Computed values

MgSr₂AsP (Cmc2₁); r2SCAN + spin-orbit coupling; undoped conductivity over relaxation time (a, 900 K) 0.0011 ×10¹⁸ per Ω m s; undoped conductivity over relaxation time (b, 900 K) 0.00020 ×10¹⁸ per Ω m s; undoped conductivity over relaxation time (c, 900 K) 0.00031 ×10¹⁸ per Ω m s
Na3As-type Li₃P; r2SCAN + spin-orbit coupling (remark: The undoped crystal's own electrons and holes change the coefficient by 10 μV/K or more up to 10¹⁸ per cm³ at 900 K, and the second set's often at heavier doping and lower temperature too. Those values hang on the gap, and on giving electrons and holes the same relaxation time. r2SCAN usually makes a gap too narrow. HSE06 gives these bands a gap of 1.28 eV); undoped conductivity over relaxation time (600 K) 0.00019 ×10¹⁸ per Ω m s; undoped conductivity over relaxation time (900 K) 0.012 ×10¹⁸ per Ω m s